Computed values

L12 TaIr3 in Pm-3m; r²SCAN + Boltzmann transport with electron-phonon scattering (remark: this method missed its lab check); electron-phonon resistivity ρe-ph at T = 295 K 7.73 uOhm cm; electron mean free path at 295 K, ρλ/ρph 17.8 nm
a-InGaZnO4 (cooling rate 270 K/ps), O atom (bonded to 1 In, 1 Ga and 1 Zn; 2.77 Å from the defect) at an O vacancy holding one H (charge +1; as H on metal; the missing O was bonded to 1 In, 1 Ga and 2 Zn; nearest metals Ga at 1.9 Å, Zn at 2.0 Å, In at 2.1 Å, Zn at 2.6 Å and Ga at 3.5 Å); HSE06 on r²SCAN geometries (remark: such values missed their lab check; a learned potential made the glass; the sign means little, as η is near 1); ¹⁷O quadrupole coupling C_Q (eQV_zz/h) 4.81 MHz